PBE run on monoclinic SnGeSiS₆ (Cc, #9), (001) biaxial strain, ε∥ = -3%, ε⊥ = 0 finished: computed band gap = 1.69 eV